Calculated properties

Crystal	System	Theory	Remark	Result
α-quartz SiO2(10-10) with a vicinal silanol density of 7.6 nm⁻²	etch step (*O)2SiF2 + Cl2(g) → (*O)SiClF2 + *OCl (Cl2 breaking the Si-O back bond; once the site has reacted with 1 HF), 1.31 nm² cell	RPBE//r²SCAN+rVV10	r2SCAN+rVV10 missed its lab check on barriers; a lower path may exist	activation energy from the adsorbed state 2.95 eV; transition state energy ETS referenced to the free reactants 3.09 eV; activation energy of the reverse reaction 0.43 eV; effective activation energy Ea,eff (greatest rise from any state to any later state) 3.09 eV
otherwise Cl-saturated Ge(001)(2×1)	reaction SbH3(g) → SbH2* + H* (dissociative adsorption) at the two atoms of one dimer (bare Ge and bare Ge), 2.56 nm² cell	HSE06-D3(BJ)//r²SCAN+rVV10	r2SCAN+rVV10 missed its lab check on barriers	activation energy from the adsorbed state 0.79 eV; relative energy of the transition state (zero = separated reactants) -0.70 eV; reverse reaction barrier 1.62 eV